Computed values

hydroxylated wurtzite ZnO(0001) surface with 5.6 OH per nm² in bridge sites, surface Zn atom (bonded to 4 O; 1.3 Å below the adsorbate-free surface's top heavy atom; one of 4 alike) beside intact adsorbed C2H4, adsorbate coverage of 0.92 per nm² by r²SCAN on r²SCAN+rVV10 geometries (remark: the slab has an unscreened polarization field; a bond of the surface opens) -> Bader effective charge of zinc in the ground state 1.29 e, Bader charge of Zn with the core hole (hole charge included) 1.87 e, initial-state Zn 2p3/2 CLS range over like atoms (max − min) 0.27 eV